compound; system; functional; remark; initial-state ΔBE(Zn 1s) vs. the Zn mean in the defect-free film [eV]; Zn 1s BE shift (initial state only, same atom, defective minus pristine) [eV]
low-density non-crystalline InGaZnO₄ (mass density 5.24 g/cm³); "Zn atom (bonded to 5 O; 2.88 Å from the defect) at interstitial H (charge +1; as a hydroxyl; nearest metals Ga at 2.4 Å, Zn at 2.7 Å, Zn at 2.9 Å, Zn at 2.9 Å and Ga at 3.1 Å)"; r²SCAN; "not checked against measurements; a learned potential made the glass; without the cell's charged background, about 0.2 eV higher per unit of positive charge; with the core hole its sign may differ"; 0.40; 0.12